We ran DFT-r2SCAN on an O atom (bonded to 1 Ga and 2 Zn; 3.45 Å from the defect) at interstitial H (charge +1; as a hydroxyl; nearest metals Ga at 2.4 Å, Zn at 2.6 Å, Ga at 3.2 Å, Zn at 3.4 Å and Zn at 3.6 Å) in a-GaZnO (Ga:Zn = 1:1) (remark: not checked against measurements; a learned potential made the glass; includes a lasting rearrangement of the glass; without the cell's charged background, about 0.2 eV higher per unit of positive charge; with the core hole its sign may differ) and found that its O 1s binding energy shift without final-state effects, relative to the O average in the defect-free film is -0.51 eV and its initial-state O 1s core-level shift (CLS) from the same atom's binding energy in the pristine structure is -0.01 eV.
We ran harmonic transition-state theory on optB88-vdW//rev-vdW-DF2 on the surface reaction CH3CH2I_ads → CH3CHI_ads + H_ads on Mo(110) with 5.3 × 10¹⁴ cm⁻² of preadsorbed Br (1.12 nm² cell) (remark: the same calculation in rev-vdW-DF2 missed its lab check on clean surfaces' barriers; the layer rearranges into a higher form than its reference, and a lower one may exist; the path may rise further; only an estimate, as no saddle converged; further bonds break past the saddle) and found that its log10 kf(200 °C) in s⁻¹ is -8.0, its log10 kf(300 °C) in s⁻¹ is -4.3 and its log10 kf(400 °C) in s⁻¹ is -1.6.
We ran rev-vdW-DF2 on Co_Cu in the outermost atomic layer of Cu(111) and found that its perpendicular height of cobalt measured from the outermost atoms of the clean surface is -0.06 angstrom, its off-center displacement of Co is 0.06 angstrom, its shortest Co–Cu distance is 2.48 angstrom, its Bader effective charge of Co is 0.05 e, its change in the slab's magnetic moment is 1.3 μB and its largest shift in a host atom's position is 0.03 angstrom.
We ran DFT-HSE06 on an As vacancy near the pseudomorphic Al0.25Ga0.75As/GaAs(001) interface (9.2 Å into the GaAs from interface 1, at a site bonded to 4 Ga, Fermi level at the VBM of GaAs, against grey As) (remark: one site in one model; not checked against measurements) and found that its E^f (q = +3) is 3.14 eV, its E^f (q = +2) is 3.23 eV, its E^f (q = +1) is 3.01 eV, its E^f (q = 0) is 3.76 eV and its E^f (q = -1) is 4.36 eV.
We ran transition-state theory on r²SCAN+rVV10 with PBEsol's prefactor on an isolated Mn adatom on Ir(110) (remark: this method missed its lab check on barriers; the slab's magnetism may be an artefact) and found that its hop frequency per pathway in the second easiest direction at 25 °C is 2.9e-09 s⁻¹, its hop frequency per pathway in the second easiest direction at 100 °C is 4.9e-05 s⁻¹, its hop frequency per pathway in the second easiest direction at 250 °C is 3.3 s⁻¹ and its hop frequency per pathway in the second easiest direction at 400 °C is 1600 s⁻¹.
We ran DFT-PBEsol on 4 Zn_Ca in 16-formula-unit wurtzite CaO (one quasi-random cell, stress-free) (remark: not checked against measurements; the wurtzite cell's phonons weren't tested) and found that its energy difference from the rocksalt polymorph is 90.8 meV per formula unit.
When the reaction Hf(CF3COO)* + Cl* + CF3COOH(g) → Hf(CF3COO)2* + HCl(g) at a top Hf atom (originally bonded to 4 O and 3 Cl) on chlorinated (-111) facet of m-HfO2 carrying 9.2 Cl per square nanometre (1.31 nm² cell) is calculated with RPBE//r²SCAN+rVV10 (remark: not checked against measurements; includes the strain of a crowded layer; may include a rearrangement of the surface), the reaction energy ΔE for taking up the ligand is -0.56 eV.
We ran DFT-r2SCAN on Ti-doped polar orthorhombic ZrO2 (Pca2₁) with Ti on 12.5% of cation sites ((111) film at +2% biaxial strain, one quasi-random Zr28Ti4O64 cell, uniform polarization reversal with the polar and spacer layers swapping roles) (remark: not checked against measurements; the polar phase is strongly distorted) and found that its total energy change on polarization reversal with the dopant configuration frozen is -1.5 meV per formula unit and its c-axis spontaneous polarization, half the polarization change on switching is 28.7 μC/cm².
When the band of the Si-O stretch of OH bonded to Si (mixed with the bend of OH bonded to Si; motion of the slab's own bonds; 6 modes per cell) at the reacting site before the step O-H* + SiMe3(OMe) → O-SiMe2(OMe)* + CH4 on α-cristobalite SiO2(101) with a single-silanol density of 4.9 nm⁻² (1.6 nm² cell) is calculated with r²SCAN+rVV10 (remark: not checked against measurements), the IIR per cell (E ⊥ surface) is 480 km/mol.
We ran DFT-HSE06 on a nearest-neighbor Ti_Si–C_i pair in 4H-SiC (P63mc, hexagonal) (4H polytype, charge -1, spin 1/2, on the quasi-cubic site of Si, about Cs symmetry, nucleus: Ti with 5 C at 1.91 to 2.09 Å, part of the defect, 1.91 Å from the atom with the most spin) (remark: transition-metal guests' couplings missed their lab check; much of the isotropic part may be the PAW potential's error; the orbital term is left out, and may be large) and found that its smallest-magnitude principal value of the ⁴⁷Ti hyperfine tensor is 4.56 MHz, its intermediate-magnitude principal value of the ⁴⁷Ti hyperfine tensor is 5.12 MHz, its principal titanium-47 hyperfine parameter of greatest magnitude is 11.4 MHz and its core correction A1c to the isotropic ⁴⁷Ti HFCC is 6.28 MHz.
We ran r²SCAN+rVV10 on the reaction SiMe3(NMe2) → SiMe3* + NMe2* (dissociative adsorption) on clean Ni(111) (0.83 nm² cell) (remark: not checked against measurements; other bonds change too) and found that its reaction energy from separated reactants to product is -1.25 eV.
We ran PBEsol on HSE06 geometries on a vanadium-for-silicon substitution in sinoite (Si2N2O) (charge -1, spin 1, about C1 symmetry, nucleus: V with 1 O at 1.81 Å and 3 N at 1.92 to 1.95 Å, part of the defect and with the most spin) (remark: transition-metal guests' couplings missed their lab check; the orbital term is left out, and may be large) and found that its ⁵¹V isotropic HFCC is -85.9 MHz and its dipolar ⁵¹V hyperfine coupling T (A∥ = a_iso + 2T) is -31.3 MHz.
When dissociation of adsorbed N2H4 into 2 adsorbed NH2 on Ru(10-15) at an O precoverage of 8.9 nm⁻² (1.35 nm² cell) is calculated with harmonic transition-state theory on optB88-vdW//rev-vdW-DF2 (remark: the same calculation in rev-vdW-DF2 missed its lab check on clean surfaces' barriers; the layer rearranges into a higher form than its reference, and a lower one may exist; the search may have missed a lower arrangement of the layer; any barrier to entering the layer is left out), the log10(sr) at 300 °C, with sr the reactive sticking coefficient without blocking by the layer is 0.0.
When H diffusion along the coincidence-site-lattice interface between Cu(111) and O-terminated α-quartz SiO2(0001) (matched at 4:1 surface cells, rotated by 0°, SiO2 strained by 2.8% and 2.8%) is calculated with DFT-r2SCAN (remark: this method missed its lab check; an idealized interface), the substitutional H energy relative to the most stable H site there is 0.00 eV and the interstitial H energy relative to the most stable H site there is 0.19 eV.
We ran RPBE on Ni segregant at the Ta-terminated Ir(111)/WC-type TaN(0001) coincidence interface (one solute atom per 1.02 nm², matched at 16:13 surface cells, rotated by 13.9°, TaN strained by 2.7% and 2.7%) (remark: the same calculation in r2SCAN missed its lab check; an idealized interface, with no sites tried inside the TaN; the conductor would break within itself first) and found that its change in Griffith work of interfacial separation per solute atom (Rice-Wang, negative if embrittling), solute on the TaN fracture surface is -0.40 eV.
We ran DFT-HSE06 on a Ge dangling bond (backed by three Ge) near the interface of GeO2 on Ge(001) (0.9 Å into the Ge from interface 1, total charge 0, reaction: Ge-H → bare Ge + H in a nearby bond) (remark: one path at one site in one model; not checked against measurements) and found that its Ea (forward) is 2.04 eV, its reverse energy barrier is 0.75 eV and its total-energy change from initial to final state is 1.28 eV.
When Hf-doped layered hexagonal AlN with charge-compensating cation vacancies (Hf on 6.25%, vacancies on 2.08% of cation sites), layers held flat (clamped to the wurtzite phase's (0001) plane at +1% biaxial strain, one quasi-random Al44Hf3N48 cell) is calculated with r²SCAN+rVV10 (remark: not checked against measurements), the ΔE vs. wurtzite film is 286.0 meV per formula unit.
When a nearest-neighbor Ti_Si–H_i pair in beta-Si3N4 (net spin 0 μB at charge -1 and 1 μB at charge -2) is calculated with HISS (remark: such values missed their lab check), the Franck–Condon relaxation energy in charge state -1 after a vertical transition from charge state -2 is 0.84 eV, the SHR in charge state -1, from the geometry of charge state -2 is 11, the effective harmonic phonon energy of the q = -1 potential energy curve in the -1/-2 configuration coordinate diagram is 67 meV, the Franck–Condon relaxation energy in charge state -2 after a vertical transition from charge state -1 is 0.84 eV, the SHR in charge state -2, from the geometry of charge state -1 is 11 and the effective harmonic phonon energy of the q = -2 potential energy curve in the -1/-2 configuration coordinate diagram is 65 meV.
We ran harmonic transition-state theory on rev-vdW-DF2 on the dissociative step Si2H6* → 2 SiH3* on the Si-terminated Mo3Si(110) slab precovered to 8.9 Si nm⁻² (1.35 nm² cell) (remark: this method missed its lab check on clean surfaces' barriers) and found that its log10 kf(200 °C) in s⁻¹ is 3.7, its log10 kf(300 °C) in s⁻¹ is 5.0, its log10 kf(400 °C) in s⁻¹ is 6.0, its log10 of the reverse rate constant in s⁻¹ at 300 °C, per site at unit coverages is -4.2 and its common logarithm of the reaction probability per molecule striking the surface from the gas at 300 °C is -6.1.
We ran r²SCAN+rVV10 on polar orthorhombic (Pca21) HfO2 with Gd on 12.5% of the cation sites and compensating vacancies on 3.12% of the O sites ((111) film at -2% biaxial strain, one quasi-random Hf28Gd4O62 cell, uniform polarization reversal with the polar and spacer layers swapping roles) (remark: includes an atom's hop to another site; 4f levels left out) and found that its average volume per cation in the transition-state structure is 33.37 Å³ and its calculated energy band gap (at the transition state) is 4.29 eV.
When the reaction O-H* + Sn(NMe2)4 → O-Sn(NMe2)3* + HNMe2 (first ligand exchange) on Ge(100)-(2×1), with one OH and one H on each dimer, and every OH on the same side of the row (1.28 nm² cell) is calculated with RPBE//r²SCAN+rVV10 (remark: not checked against measurements), the adsorption energy before reaction (negative if bound) is 0.55 eV, the ΔE_rxn from the separated reactants to the separated products is -0.23 eV, the energy of the separated products relative to the separated reactants, at the best site found is -0.40 eV, the energy of reaction from isolated reactants to adsorbed products, before any product desorbs is 0.49 eV and the energy cost of desorbing the gaseous product from the surface is -0.73 eV.
We ran DFT-HSE06 on a nearest-neighbor B_Mg–v_Mg pair in B1 MgO (charge 0, spin 1/2, about Cs symmetry, nucleus: O with 5 Mg at 2.02 to 2.07 Å, 3.06 Å from the atom with the most spin, mean of 2 alike) (remark: HSE06, which gave the structure, may spread the hole too far) and found that its l = 1 component of the spin population in the atom's PAW sphere is 0.035 electrons.
When the Si_N defect in N1 W2 (I41/amd, tetragonal) is calculated with optB86b-vdW on r²SCAN geometries (remark: not checked against measurements; the host's order may not be its lowest), the heat of solution of silicon (references: bulk Si, N2) is 4.72 eV.
When SiH4* → SiH3* + H* on Ni/Si-terminated NiSi(111) with 1.9 Cp/nm² preadsorbed (1.54 nm² cell) is calculated with RPBE//rev-vdW-DF2 (remark: the surface itself rearranges; any barrier to entering the layer is left out), the ETS − E(gas-phase reactant) is 0.20 eV.